Relaxed structures from a DFT study of O at the Σ5 (310)[001] symmetric tilt grain boundary in fcc Ir

They can include metastable forms and reference structures, such as a clean host or a free molecule. Learned potentials proposed many of the starting structures, and made any amorphous part.

A slab (Ir175), relaxed in r2SCAN with the first 24 atoms held:
175
Lattice="7.69 6.0794 0 -7.69 6.0794 0 0 0 39.18" pbc="T T F"
Ir -0.96 1.837 17.777
Ir -4.805 7.917 17.777
Ir -0.961 7.917 17.777
Ir 2.885 7.917 17.777
Ir -2.883 3.641 18.5
Ir 0.962 3.641 18.5
Ir -2.883 9.721 18.5
Ir 0.962 9.721 18.5
Ir -4.805 5.579 18.999
Ir -0.96 5.579 18.999
Ir 2.884 5.579 18.999
Ir 6.729 5.579 18.999
Ir -0.96 2.539 20.18
Ir 2.885 2.539 20.18
Ir -0.961 8.618 20.18
Ir 2.884 8.618 20.18
Ir -6.728 6.681 20.678
Ir -2.883 6.681 20.678
Ir 0.962 6.681 20.678
Ir 4.807 6.681 20.678
Ir -4.805 4.877 21.401
Ir -0.96 4.877 21.401
Ir 2.884 4.877 21.401
Ir -0.96 10.957 21.401
Ir -2.887 3.67 6.491
Ir 0.958 3.67 6.491
Ir -2.887 9.75 6.491
Ir 0.958 9.749 6.491
Ir -4.809 5.443 7.03
Ir -0.964 5.443 7.03
Ir 2.881 5.443 7.03
Ir 6.726 5.443 7.03
Ir 0.959 1.212 7.56
Ir -2.886 7.291 7.56
Ir 0.959 7.291 7.56
Ir 4.804 7.291 7.56
Ir -0.964 3.024 8.089
Ir 2.881 3.024 8.089
Ir -0.964 9.104 8.089
Ir 2.881 9.104 8.089
Ir -2.885 4.898 8.761
Ir 0.96 4.898 8.761
Ir 4.805 4.898 8.761
Ir 0.96 10.977 8.761
Ir -4.807 6.734 9.356
Ir -0.962 6.734 9.356
Ir 2.883 6.734 9.356
Ir 6.728 6.734 9.356
Ir -2.884 2.438 9.961
Ir 0.961 2.438 9.961
Ir -2.884 8.517 9.962
Ir 0.961 8.517 9.962
Ir -4.807 4.261 10.564
Ir -0.962 4.261 10.564
Ir 2.883 4.261 10.564
Ir -0.962 10.34 10.564
Ir -6.73 6.091 11.167
Ir -2.885 6.091 11.167
Ir 0.96 6.091 11.167
Ir 4.805 6.091 11.168
Ir -0.962 1.832 11.797
Ir -4.807 7.911 11.797
Ir -0.963 7.911 11.797
Ir 2.882 7.911 11.797
Ir -2.885 3.654 12.394
Ir 0.96 3.654 12.394
Ir -2.885 9.733 12.394
Ir 0.96 9.733 12.394
Ir -4.806 5.465 12.984
Ir -0.961 5.465 12.984
Ir 2.884 5.465 12.984
Ir 6.729 5.465 12.984
Ir 0.961 1.229 13.616
Ir -2.884 7.308 13.616
Ir 0.961 7.308 13.616
Ir 4.806 7.308 13.616
Ir -0.962 3.043 14.231
Ir 2.883 3.043 14.231
Ir -0.962 9.123 14.231
Ir 2.883 9.123 14.231
Ir -2.884 4.871 14.827
Ir 0.961 4.871 14.827
Ir 4.805 4.871 14.827
Ir 0.96 10.951 14.827
Ir -4.806 6.685 15.398
Ir -0.961 6.685 15.398
Ir 2.884 6.685 15.398
Ir 6.729 6.685 15.398
Ir -2.884 2.422 16.052
Ir 0.961 2.422 16.052
Ir -2.884 8.501 16.052
Ir 0.961 8.501 16.052
Ir -4.805 4.273 16.673
Ir -0.96 4.273 16.673
Ir 2.885 4.273 16.672
Ir -0.96 10.352 16.673
Ir -6.729 6.066 17.275
Ir -2.883 6.066 17.275
Ir 0.962 6.066 17.275
Ir 4.807 6.066 17.275
Ir -2.884 3.027 21.907
Ir 0.961 3.027 21.904
Ir -2.883 9.106 21.903
Ir 0.962 9.106 21.904
Ir -0.961 1.234 22.505
Ir -4.803 7.313 22.505
Ir -0.962 7.313 22.505
Ir 2.885 7.313 22.505
Ir -6.727 5.463 23.127
Ir -2.884 5.457 23.137
Ir 0.96 5.463 23.126
Ir 4.807 5.462 23.125
Ir -0.96 3.646 23.782
Ir 2.884 3.646 23.779
Ir -0.961 9.726 23.779
Ir 2.882 9.725 23.782
Ir 0.96 1.833 24.35
Ir -2.885 7.91 24.354
Ir 0.961 7.911 24.351
Ir 4.805 7.913 24.35
Ir -4.807 6.082 24.948
Ir -0.962 6.083 24.948
Ir 2.884 6.085 24.946
Ir 6.729 6.085 24.947
Ir -2.884 4.262 25.586
Ir 0.962 4.268 25.559
Ir 4.806 4.27 25.558
Ir 0.96 10.348 25.558
Ir -0.961 2.426 26.198
Ir 2.884 2.425 26.191
Ir -0.961 8.505 26.192
Ir 2.883 8.505 26.199
Ir -6.732 6.697 26.781
Ir -2.885 6.693 26.779
Ir 0.963 6.698 26.779
Ir 4.806 6.698 26.783
Ir -4.82 4.874 27.401
Ir -0.948 4.875 27.401
Ir 2.885 4.873 27.378
Ir -0.964 10.954 27.38
Ir -2.883 3.05 28.01
Ir 0.959 3.053 28.009
Ir -2.884 9.133 28.003
Ir 0.962 9.132 28.009
Ir -0.968 1.221 28.621
Ir -4.812 7.301 28.61
Ir -0.956 7.302 28.611
Ir 2.89 7.3 28.619
Ir -6.736 5.482 29.211
Ir -2.885 5.485 29.216
Ir 0.969 5.481 29.211
Ir 4.805 5.496 29.235
Ir -0.964 3.689 29.828
Ir 2.887 3.699 29.812
Ir -0.964 9.779 29.811
Ir 2.887 9.768 29.829
Ir 0.966 1.864 30.403
Ir -2.885 7.928 30.405
Ir 0.956 7.943 30.403
Ir 4.805 7.905 30.484
Ir -4.8 6.057 31.085
Ir -0.972 6.056 31.084
Ir 2.919 6.085 31.083
Ir 6.687 6.085 31.086
Ir -2.884 4.223 31.62
Ir 4.805 4.221 31.555
Ir 0.988 4.266 31.62
Ir 0.93 10.346 31.619
Ir -0.929 2.415 32.127
Ir 2.879 2.401 32.134
Ir -0.962 8.48 32.133
Ir 2.848 8.492 32.127
Ir -6.756 6.707 32.658
Ir -2.886 6.709 32.685
Ir 0.983 6.707 32.658

A slab (Ir176O), relaxed in r2SCAN with the first 24 atoms held:
177
Lattice="7.69 6.0794 0 -7.69 6.0794 0 0 0 39.18" pbc="T T F"
Ir -0.961 1.838 17.777
Ir -4.806 7.916 17.777
Ir -0.96 7.917 17.777
Ir 2.884 7.917 17.777
Ir -2.883 3.642 18.5
Ir 0.962 3.641 18.5
Ir -2.883 9.721 18.5
Ir 0.962 9.721 18.5
Ir -4.806 5.579 18.999
Ir -0.961 5.579 18.999
Ir 2.884 5.579 18.999
Ir 6.73 5.579 18.999
Ir -0.961 2.539 20.18
Ir 2.884 2.539 20.18
Ir -0.96 8.618 20.18
Ir 2.884 8.618 20.18
Ir -6.728 6.681 20.678
Ir -2.883 6.681 20.678
Ir 0.962 6.681 20.678
Ir 4.807 6.681 20.678
Ir -4.806 4.878 21.401
Ir -0.961 4.878 21.401
Ir 2.884 4.877 21.401
Ir -0.96 10.957 21.401
Ir -2.888 3.675 6.49
Ir 0.957 3.675 6.49
Ir -2.888 9.754 6.49
Ir 0.957 9.754 6.49
Ir -4.81 5.448 7.029
Ir -0.965 5.448 7.029
Ir 2.88 5.448 7.029
Ir 6.725 5.448 7.029
Ir 0.959 1.216 7.559
Ir -2.886 7.296 7.559
Ir 0.959 7.296 7.559
Ir 4.803 7.296 7.559
Ir -0.965 3.029 8.088
Ir 2.88 3.029 8.088
Ir -0.965 9.108 8.088
Ir 2.88 9.108 8.088
Ir -2.885 4.902 8.759
Ir 0.96 4.902 8.759
Ir 4.805 4.902 8.759
Ir 0.96 10.981 8.759
Ir -4.807 6.739 9.355
Ir -0.962 6.739 9.355
Ir 2.883 6.739 9.355
Ir 6.728 6.739 9.355
Ir -2.885 2.442 9.96
Ir 0.96 2.442 9.961
Ir -2.885 8.521 9.961
Ir 0.96 8.521 9.96
Ir -4.808 4.264 10.563
Ir -0.962 4.264 10.563
Ir 2.882 4.264 10.563
Ir -0.963 10.344 10.563
Ir -6.73 6.094 11.166
Ir -2.885 6.094 11.166
Ir 0.96 6.094 11.166
Ir 4.805 6.094 11.166
Ir -0.963 1.835 11.796
Ir -4.808 7.915 11.796
Ir -0.963 7.915 11.796
Ir 2.882 7.915 11.796
Ir -2.885 3.657 12.393
Ir 0.96 3.657 12.393
Ir -2.885 9.737 12.393
Ir 0.96 9.736 12.393
Ir -4.807 5.468 12.983
Ir -0.962 5.468 12.983
Ir 2.883 5.468 12.983
Ir 6.728 5.468 12.983
Ir 0.96 1.231 13.616
Ir -2.885 7.311 13.616
Ir 0.96 7.311 13.616
Ir 4.805 7.311 13.616
Ir -0.962 3.045 14.23
Ir 2.883 3.046 14.23
Ir -0.962 9.125 14.23
Ir 2.883 9.125 14.23
Ir -2.885 4.873 14.826
Ir 0.96 4.873 14.826
Ir 4.805 4.873 14.827
Ir 0.96 10.953 14.826
Ir -4.806 6.687 15.397
Ir -0.961 6.687 15.397
Ir 2.884 6.686 15.398
Ir 6.729 6.686 15.397
Ir -2.884 2.423 16.051
Ir 0.961 2.423 16.051
Ir -2.884 8.502 16.051
Ir 0.961 8.502 16.051
Ir -4.806 4.274 16.672
Ir -0.96 4.274 16.672
Ir 2.884 4.274 16.672
Ir -0.961 10.353 16.672
Ir -6.728 6.067 17.274
Ir -2.884 6.067 17.275
Ir 0.961 6.066 17.275
Ir 4.806 6.067 17.275
Ir -2.884 3.027 21.903
Ir 0.961 3.027 21.904
Ir -2.884 9.107 21.904
Ir 0.962 9.106 21.905
Ir -0.963 1.233 22.506
Ir -4.805 7.313 22.506
Ir -0.961 7.313 22.506
Ir 2.886 7.312 22.506
Ir -6.729 5.463 23.127
Ir -2.884 5.463 23.126
Ir 0.961 5.463 23.127
Ir 4.806 5.458 23.134
Ir -0.961 3.647 23.78
Ir 2.884 3.647 23.781
Ir -0.962 9.726 23.781
Ir 2.884 9.727 23.78
Ir -2.885 7.914 24.35
Ir 0.959 1.834 24.352
Ir 0.962 7.913 24.352
Ir 4.805 7.913 24.352
Ir -4.807 6.086 24.948
Ir -0.961 6.086 24.948
Ir 2.882 6.086 24.948
Ir 6.729 6.087 24.947
Ir -2.885 4.272 25.562
Ir 0.96 4.272 25.562
Ir 4.805 4.269 25.571
Ir 0.961 10.351 25.562
Ir -0.961 2.429 26.195
Ir 2.881 2.426 26.195
Ir -0.958 8.506 26.195
Ir 2.883 8.508 26.195
Ir -6.728 6.699 26.786
Ir -2.885 6.699 26.783
Ir 0.958 6.699 26.787
Ir 4.805 6.698 26.784
Ir -4.808 4.875 27.383
Ir -0.963 4.875 27.383
Ir 2.877 4.876 27.386
Ir -0.957 10.956 27.386
Ir -2.885 3.056 28.01
Ir 0.961 3.055 28.015
Ir -2.885 9.143 27.985
Ir 0.958 9.135 28.015
Ir -0.961 1.225 28.617
Ir -4.801 7.306 28.615
Ir -0.969 7.306 28.615
Ir 2.881 7.304 28.616
Ir -6.723 5.48 29.219
Ir -2.885 5.486 29.217
Ir 0.954 5.479 29.218
Ir 4.805 5.483 29.21
Ir -0.959 3.699 29.822
Ir 2.893 3.689 29.823
Ir -0.973 9.768 29.824
Ir 2.88 9.778 29.822
Ir 0.962 1.851 30.416
Ir -2.886 7.933 30.447
Ir 0.956 7.93 30.415
Ir 4.805 7.948 30.416
Ir -4.78 6.083 31.11
Ir -0.995 6.083 31.114
Ir 2.889 6.062 31.079
Ir 6.718 6.062 31.08
Ir -2.887 4.231 31.599
Ir 0.96 4.253 31.621
Ir 4.804 4.26 31.615
Ir 0.958 10.332 31.621
Ir -0.957 2.401 32.144
Ir 2.868 2.419 32.149
Ir 2.873 8.48 32.144
Ir -0.951 8.499 32.151
Ir -6.747 6.701 32.68
Ir 0.973 6.702 32.68
Ir 4.803 6.713 32.688
Ir -2.887 6.671 32.827
O -2.892 6.626 34.535

A slab (Ir176O), relaxed in r2SCAN with the first 24 atoms held:
177
Lattice="7.69 6.0794 0 -7.69 6.0794 0 0 0 39.18" pbc="T T F"
Ir -0.961 1.838 17.777
Ir -4.806 7.916 17.777
Ir -0.96 7.917 17.777
Ir 2.884 7.917 17.777
Ir -2.883 3.642 18.5
Ir 0.962 3.641 18.5
Ir -2.883 9.721 18.5
Ir 0.962 9.721 18.5
Ir -4.806 5.579 18.999
Ir -0.961 5.579 18.999
Ir 2.884 5.579 18.999
Ir 6.73 5.579 18.999
Ir -0.961 2.539 20.18
Ir 2.884 2.539 20.18
Ir -0.96 8.618 20.18
Ir 2.884 8.618 20.18
Ir -6.728 6.681 20.678
Ir -2.883 6.681 20.678
Ir 0.962 6.681 20.678
Ir 4.807 6.681 20.678
Ir -4.806 4.878 21.401
Ir -0.961 4.878 21.401
Ir 2.884 4.877 21.401
Ir -0.96 10.957 21.401
Ir -2.888 3.672 6.49
Ir 0.957 3.672 6.49
Ir -2.888 9.752 6.49
Ir 0.957 9.752 6.49
Ir -4.81 5.445 7.029
Ir -0.965 5.445 7.029
Ir 2.88 5.445 7.029
Ir 6.725 5.445 7.029
Ir 0.959 1.214 7.559
Ir -2.886 7.293 7.559
Ir 0.959 7.293 7.559
Ir 4.804 7.293 7.559
Ir -0.965 3.026 8.088
Ir 2.88 3.026 8.088
Ir -0.965 9.106 8.088
Ir 2.88 9.106 8.088
Ir -2.885 4.9 8.759
Ir 0.96 4.9 8.759
Ir 4.805 4.9 8.759
Ir 0.96 10.979 8.759
Ir -4.807 6.736 9.355
Ir -0.962 6.736 9.355
Ir 2.883 6.736 9.355
Ir 6.728 6.736 9.355
Ir -2.885 2.44 9.96
Ir 0.96 2.44 9.96
Ir -2.885 8.519 9.96
Ir 0.96 8.519 9.96
Ir -4.807 4.262 10.563
Ir -0.962 4.262 10.563
Ir 2.883 4.262 10.563
Ir -0.962 10.342 10.563
Ir -6.73 6.092 11.166
Ir -2.885 6.092 11.166
Ir 0.96 6.092 11.166
Ir 4.805 6.092 11.166
Ir -0.963 1.833 11.796
Ir -4.808 7.913 11.796
Ir -0.963 7.913 11.796
Ir 2.882 7.913 11.796
Ir -2.885 3.655 12.393
Ir 0.96 3.655 12.393
Ir -2.885 9.735 12.393
Ir 0.96 9.735 12.393
Ir -4.806 5.466 12.983
Ir -0.961 5.466 12.983
Ir 2.884 5.466 12.983
Ir 6.728 5.466 12.983
Ir 0.96 1.23 13.616
Ir -2.884 7.309 13.616
Ir 0.96 7.309 13.616
Ir 4.805 7.309 13.616
Ir -0.962 3.044 14.23
Ir 2.883 3.044 14.23
Ir -0.962 9.124 14.23
Ir 2.883 9.124 14.23
Ir -2.885 4.872 14.826
Ir 0.96 4.872 14.827
Ir 4.805 4.872 14.827
Ir 0.96 10.951 14.826
Ir -4.806 6.686 15.397
Ir -0.961 6.686 15.398
Ir 2.884 6.686 15.398
Ir 6.729 6.686 15.398
Ir -2.884 2.422 16.051
Ir 0.961 2.422 16.051
Ir -2.884 8.502 16.051
Ir 0.961 8.502 16.051
Ir -4.805 4.273 16.672
Ir -0.961 4.273 16.672
Ir 2.884 4.273 16.672
Ir -0.961 10.352 16.672
Ir -6.729 6.066 17.274
Ir -2.884 6.066 17.275
Ir 0.961 6.066 17.275
Ir 4.807 6.066 17.275
Ir -2.885 3.026 21.904
Ir 0.96 3.026 21.904
Ir -2.884 9.105 21.903
Ir 0.96 9.106 21.903
Ir -0.962 1.231 22.504
Ir -4.806 7.313 22.507
Ir -0.962 7.311 22.508
Ir 2.883 7.313 22.507
Ir -6.729 5.461 23.129
Ir -2.886 5.461 23.126
Ir 0.961 5.462 23.125
Ir 4.804 5.461 23.128
Ir -0.963 3.645 23.776
Ir 2.881 3.644 23.782
Ir -0.963 9.725 23.782
Ir 2.882 9.723 23.782
Ir 0.958 1.831 24.352
Ir -2.889 7.913 24.353
Ir 0.959 7.912 24.353
Ir 4.803 7.909 24.352
Ir -4.808 6.082 24.95
Ir -0.964 6.085 24.94
Ir 2.879 6.082 24.949
Ir 6.726 6.082 24.947
Ir -2.881 4.267 25.562
Ir 0.951 4.267 25.563
Ir 4.801 4.266 25.564
Ir 0.959 10.346 25.564
Ir -0.965 2.423 26.192
Ir 2.877 2.426 26.2
Ir -0.965 8.503 26.194
Ir 2.884 8.504 26.199
Ir -6.732 6.69 26.782
Ir -2.89 6.697 26.788
Ir 0.958 6.697 26.787
Ir 4.8 6.69 26.782
Ir -4.802 4.87 27.387
Ir -0.966 4.877 27.363
Ir 2.869 4.872 27.387
Ir -0.966 10.948 27.378
Ir -2.883 3.052 28.014
Ir 0.95 3.052 28.014
Ir -2.898 9.127 28.012
Ir 0.964 9.126 28.011
Ir -0.967 1.224 28.601
Ir -4.814 7.291 28.629
Ir -0.967 7.304 28.619
Ir 2.882 7.29 28.629
Ir -6.731 5.472 29.213
Ir -2.875 5.476 29.208
Ir 0.942 5.477 29.208
Ir 4.797 5.472 29.215
Ir 2.873 3.702 29.831
Ir -0.966 9.755 29.813
Ir 2.883 9.783 29.831
Ir -0.967 3.683 29.852
Ir 0.96 1.86 30.406
Ir -2.898 7.928 30.426
Ir 0.964 7.929 30.427
Ir 4.793 7.939 30.405
Ir 6.723 6.04 30.983
Ir -0.969 6.073 31.082
Ir -4.861 6.062 31.166
Ir 2.92 6.063 31.162
Ir 4.802 4.235 31.61
Ir -2.898 4.266 31.619
Ir 0.96 4.265 31.619
Ir 0.95 10.315 31.609
Ir 2.86 2.398 32.151
Ir -0.97 2.452 32.178
Ir -0.969 8.481 32.151
Ir 2.893 8.476 32.151
Ir -6.852 6.712 32.718
Ir -2.889 6.701 32.69
Ir 0.95 6.702 32.692
Ir 4.914 6.71 32.715
O -0.97 1.128 33.702
